DFT results

We ran PBEsol on the (101) face of Lu2MoO6 (I-42m) (d_slab = 15.4 Å) and found that its ionization potential is 6.51 eV.
We ran HSE06 on a selenium dopant on an arsenic site (4-fold site) in KCd2Zn2As3 (R-3m) (site fraction 1/12) and found that its calculated widest gap near the Fermi level is 0.472 eV and its calculated gap between filled and empty levels is 0.000 eV.
When a neutral chromium vacancy defect in alpha-ZrCr2 (Cr-rich limit, 24-atom supercell) is calculated with LAK (remark: doubtful: it includes the strain energy of another functional's geometry), the defect formation energy is 3.07 eV.
We ran HSE06 on a (110) thin film of Fe5O8 (thickness ~10 Å, Se replacing the outermost O atoms) and found that its largest spin moment on one atom is 4.051 μB.
When La2Cu4As3P (Amm2) is calculated with MACE-MPA-0 (machine-learned potential), the volume is 18.3 Å³ per atom.
We ran LDA on Cu4AuSn (C2) and found that its energy of formation is -0.01 eV per atom.
We ran PBEsol on a (11-20) thin film of Mn2ZnC (thickness ≈ 8 Å, indices referred to the ordered cell) and found that its net moment is 0.95 μB per atom.
When SrCaAuAsO6 (Cm) is calculated with r2SCAN (remark: doubtful), the mean electron mass is 3.20 electron masses.
When Zr5Sc3Pb8 (Cm) is calculated with PET-OMAD-S (machine-learned potential), the bulk modulus is 79 GPa.
When a neutral sulfur vacancy defect (site 1 of 2) in Y8SiSe3S4 (R-3m) (32-atom supercell) is calculated with PBEsol, the density of states within about 0.4 eV of the Fermi level is 0.387 states/eV per atom.
When the (010) surface of Pb2FeBiO6 (C2/m) (8.5 Å film) is calculated with r2SCAN+rVV10 (remark: not the ground state; doubtful: it includes the strain energy of another functional's geometry), the surface energy is 0.86 J/m².
When ScTi7Ni4 (Cm) (distant pair) is calculated with r2SCAN, the shortest distance between the two Sc atoms is 4.584 Å.